crystal & symmetry & case & theory & remark & surface energy [J m-2] \\
\hline
TaSr2RbO5 & Immm & (010) facet, film thickness 9.4 Å & PBEsol & - & 1.05 \\
ordered CdS0.8Se0.2 & I-4 & (100) facet, film thickness 4.6 Å & PET-MAD-S 1.6 (machine-learned potential) & - & 0.64 \\
VP & I41md & (110) surface, 13.3 Å film & r2SCAN+rVV10 & - & 2.51 \\
NbNaK2Se4 & I-42m & (001) facet, film thickness 10.9 Å & r2SCAN & - & 0.29 \\
NbAgRb2S4 & Fddd & (010) facet, film thickness 10.1 Å & PBEsol & - & 0.24 \\
In2Co & I4/mcm & (101) facet, film thickness 6.3 Å & r2SCAN & doubtful: it includes the strain energy of another functional's geometry & 0.74 \\
ordered Cd0.4Hg0.6S0.2Te0.8 & Cm & (010) facet, film thickness 6.8 Å & PBEsol & - & 0.23 \\
BaMgAg & Pnma & (001) surface, 9.0 Å film & PBEsol & - & 0.60 \\
NiPt3Co3 & R3m & (11-20) facet, film thickness 5.3 Å & MACE-MPA-0 (machine-learned potential) & - & 2.06 \\
IrRuBaGe2 & I-4m2 & (100) facet, film thickness 12.8 Å & HISS & doubtful: it includes the strain energy of another functional's geometry & 1.53 \\
U2SbN2 & I4/mmm & (101) facet, film thickness 3.6 Å & r2SCAN & doubtful: it includes the strain energy of another functional's geometry & 1.21 \\
TiAuZn2 & F-43m & (110) surface, 11.0 Å film & BEEF-vdW & doubtful: it includes the strain energy of another functional's geometry & 1.14 \\
MgCo2B2 & I4/mmm & (100) surface, 6.9 Å film & SCAN+rVV10 & doubtful: it includes the strain energy of another functional's geometry & 2.91 \\
AgPt8 & P-31m & (10-10) facet, film thickness 8.3 Å & r2SCAN+rVV10 & doubtful: it includes the strain energy of another functional's geometry & 2.50 \\
Ga4NiCa & Pmma & (001) facet, film thickness 20.5 Å & PET-OMat-S (machine-learned potential) & - & 0.59 \\
BaAu2BiSb & P4/nmm & (100) surface, 7.4 Å film & LDA & - & 0.78 \\
AgCu3 & P4/nmm & (100) surface, 4.1 Å film & r2SCAN & - & 1.53 \\
IrCs2FCl5 & I4mm & (100) facet, film thickness 14.2 Å & r2SCAN & - & 0.10 \\
AgInSe2 & Pna21 & (010) surface, 4.3 Å film & r2SCAN & - & 0.32 \\
ordered ZnS0.4Se0.2Te0.4 & I-4m2 & (100) facet, film thickness 8.1 Å & PBEsol & - & 0.36 \\
Al2InPSb2 & P3m1 & (11-20) facet, film thickness 6.4 Å & r2SCAN & - & 0.55 \\
Zn2AuLa8 & C2/m & (110) facet, film thickness 10.0 Å & HSE06 & doubtful: it includes the strain energy of another functional's geometry & 0.85 \\
Sc2ZrPd3 & P4/mmm & (110) surface, 9.1 Å film & HSE06 & doubtful: it includes the strain energy of another functional's geometry & 1.22 \\
Y5Ir4In & P4/mmm & (110) surface, 4.7 Å film & r2SCAN+SOC & doubtful: it includes the strain energy of another functional's geometry & 1.17 \\